Compound & Space group & Functional & Calculated band gap [eV] \\
\hline
Cd2TeI2 & P3m1 & hybrid DFT (HSE06) & 1.30 \\